* free-standing cubic (P4̄3m) HfO₂(111) slab with 5 cation layers, in-plane lattice relaxed, with areas as cut, bare, held to its symmetry: one-shot HSE06 on r2SCAN+rVV10 orbitals and geometries (remark: this method missed its lab check; keeps its phase only while its symmetry is held; the k-mesh can miss a band edge) ionization energy from the bulk VBM at the surface with the higher vacuum level 8.61 eV, ionization energy (IE) from the bulk VBM to the lower of the two faces' vacuum levels 8.02 eV
* vacuum-separated ZrO₂ (112) slab containing 8 cation planes and constructed from the tetragonal structure (space group P42/nmc), 3 O replaced with 3 NH per face per 37 Å² surface unit cell, indices based on a 3.6 × 3.6 × 5.2 Å unit cell: one-shot HSE06 on r2SCAN+rVV10 orbitals and geometries (remark: this method missed its lab check; sensitive to the arrangement of H; the k-mesh can miss a band edge) ionization energy from the bulk VBM averaged over both surfaces 6.30 eV